Simulation summary

At the HSE06 level, substitutional Ga on the Si site near the interface of SiO₂ on the polar faces of GaN (5.9 Å into the amorphous SiO2 from interface 1, the Ga face, (0001), of GaN against SiO2, at a site bonded to 4 O) (remark: one site in one model) shows a spin-only total magnetic moment of the supercell, charge state -1 of 0.00 Bohr magnetons, a d_min of the Ga atom (bond to O, q = -1) of 1.795 Å and an intrinsic atomic orbital charge, Ga atom, q = -1 of 1.24 e.